Within r2SCAN + Landauer transport, copper at the symmetric [-111] tilt boundary Σ7 (321) of bcc molybdenum (substitutional at Mo site, 1.08 solute atoms/nm²) (remark: this method missed its lab check on pure metals' clean boundaries; may not be converged) is found to have an impurity-induced excess boundary resistance (resistance × area) of 0.086 fΩ m², an AR of 0.853 fΩ m², a ⟨R⟩, average electron reflection probability of 50.4 % and an areal Landauer conductance of 0.5913 ×10¹⁵ S/m².
S on the Ru site at the Σ3 (112)[1-10] symmetric tilt grain boundary of CsCl-type RuAl (solute coverage 2.29 atoms/nm²) was studied in LAK + Landauer transport (remark: the same calculation in r2SCAN missed its lab check on pure metals' clean boundaries; may not be converged), where its impurity-induced excess boundary resistance (resistance × area) equals 0.623 fΩ m², its AR equals 1.32 fΩ m², its ⟨R⟩, average electron reflection probability equals 64.3 % and its areal Landauer conductance equals 0.4873 ×10¹⁵ S/m².
Within PBEsol + Landauer transport, interstitial H at the Σ7 (321)[-111] symmetric tilt grain boundary in CsCl-type NiAl (1.09 solute atoms per nm²) (remark: the same calculation in r2SCAN missed its lab check on pure metals' clean boundaries; may not be converged) is found to have an impurity-induced excess boundary resistance (resistance × area) of -0.015 fΩ m², an AR of 0.695 fΩ m², a ⟨R⟩, average electron reflection probability of 42.1 % and an areal Landauer conductance of 0.6064 ×10¹⁵ S/m².
the C-decorated Σ7(321)/[-111] STGB in fcc-Rh (interstitial site, solute coverage 3.7 atoms/nm²) was studied in LAK + Landauer transport (remark: the same calculation in r2SCAN missed its lab check on pure metals' clean boundaries; may not be converged), where its impurity-induced excess boundary resistance (resistance × area) equals -0.004 fΩ m², its AR equals 0.491 fΩ m², its ⟨R⟩, average electron reflection probability equals 53.3 % and its areal Landauer conductance equals 1.086 ×10¹⁵ S/m².
substitutional Mg on Cu sites at the θ-CuAl2 (101)[010] symmetric tilt boundary (solute coverage 1.08 atoms/nm²) was studied in r2SCAN + Landauer transport (remark: this method missed its lab check on pure metals' clean boundaries; a lower structure of the clean boundary exists; may not be converged), where its impurity-induced excess boundary resistance (resistance × area) equals 0.049 fΩ m², its AR equals 0.718 fΩ m², its ⟨R⟩, average electron reflection probability equals 41.2 % and its areal Landauer conductance equals 0.5740 ×10¹⁵ S/m².
Within PBEsol + Landauer transport, the (113) twin boundary in C54 TiSi2 decorated with C interstitials (solute loading 1.4 atoms nm⁻², a the shortest axis, c the longest) (remark: the same calculation in r2SCAN missed its lab check on pure metals' clean boundaries; may not be converged) is found to have an impurity-induced excess boundary resistance (resistance × area) of 0.17 fΩ m², an AR of 1.83 fΩ m², a ⟨R⟩, average electron reflection probability of 52.3 % and an areal Landauer conductance of 0.2862 ×10¹⁵ S/m².
S at the Σ19 (331)[1-10] symmetric tilt grain boundary in fcc Cu (interstitial site, solute coverage 0.9 atoms/nm²) was studied in PBEsol + Landauer transport (remark: the same calculation in r2SCAN missed its lab check on pure metals' clean boundaries; may not be converged), where its impurity-induced excess boundary resistance (resistance × area) equals 0.088 fΩ m², its AR equals 0.339 fΩ m², its ⟨R⟩, average electron reflection probability equals 28.2 % and its areal Landauer conductance equals 0.8304 ×10¹⁵ S/m².
P at the Σ3 (111)[1-10] symmetric tilt grain boundary (coherent twin) in fcc Ir (substituting for Ir, 3.12 solute atoms per nm²) was studied in r2SCAN + Landauer transport (remark: this method missed its lab check on pure metals' clean boundaries; may not be converged), where its impurity-induced excess boundary resistance (resistance × area) equals 0.302 fΩ m², its AR equals 0.400 fΩ m², its ⟨R⟩, average electron reflection probability equals 43.0 % and its areal Landauer conductance equals 1.074 ×10¹⁵ S/m².
Zn substituting for Si at the Σ11 (113)[1-10] symmetric tilt grain boundary in fluorite CoSi2 (1.07 solute atoms per nm²) was studied in r2SCAN + Landauer transport (remark: this method missed its lab check on pure metals' clean boundaries; may not be converged), where its impurity-induced excess boundary resistance (resistance × area) equals -0.43 fΩ m², its AR equals 1.55 fΩ m², its ⟨R⟩, average electron reflection probability equals 55.5 % and its areal Landauer conductance equals 0.3570 ×10¹⁵ S/m².
C interstitial at the asymmetric 22° (10 -9 -1 7)/(5 -11 6 7) grain boundary in hcp Ru (site at rank 53 of 101 in descending stability according to a machine-learned interatomic potential, solute atoms per area 0.84 nm⁻²) was studied in PBEsol + Landauer transport (remark: the same calculation in r2SCAN missed its lab check on pure metals' clean boundaries), where its impurity-induced excess boundary resistance (resistance × area) equals 0.042 fΩ m², its AR equals 0.709 fΩ m², its mean electron reflectivity seen from the (10 -9 -1 7) grain equals 52.3 %, its mean electron reflectivity seen from the (5 -11 6 7) grain equals 53.4 % and its areal Landauer conductance equals 0.7452 ×10¹⁵ S/m².
cobalt substituted for silicon at the (110) twin boundary in MnP-structured NiSi (solute coverage 1.47 atoms/nm²) was studied in LDA + Landauer transport (remark: the same calculation in r2SCAN missed its lab check on pure metals' clean boundaries; the functionals differ widely on the added resistance; what a magnetic solute adds depends strongly on the functional; may not be converged), where its impurity-induced excess boundary resistance (resistance × area) equals 0.28 fΩ m², its AR equals 1.42 fΩ m², its ⟨R⟩, average electron reflection probability equals 46.8 % and its areal Landauer conductance equals 0.3300 ×10¹⁵ S/m².
interstitial O at the asymmetric 52.2° grain boundary (3 -4 0)/(2 -11 10) (Σ75) in bcc W (site ranked 3 of 117 from the most stable by a learned potential, 0.66 solute atoms per nm²) was studied in PBEsol + Landauer transport (remark: the same calculation in r2SCAN missed its lab check on pure metals' clean boundaries), where its impurity-induced excess boundary resistance (resistance × area) equals 0.007 fΩ m², its AR equals 1.48 fΩ m², its mean electron reflectivity seen from the (3 -4 0) grain equals 56.7 %, its mean electron reflectivity seen from the (2 -11 10) grain equals 57.3 % and its areal Landauer conductance equals 0.3840 ×10¹⁵ S/m².
Within r2SCAN + Landauer transport, S substituting for Al at the Σ11 (113)[1-10] symmetric tilt grain boundary in L12 Al3Sc (solute coverage 1.81 atoms/nm²) (remark: this method missed its lab check on pure metals' clean boundaries; may not be converged) is found to have an impurity-induced excess boundary resistance (resistance × area) of 0.050 fΩ m², an AR of 1.79 fΩ m², a ⟨R⟩, average electron reflection probability of 50.6 % and an areal Landauer conductance of 0.2826 ×10¹⁵ S/m².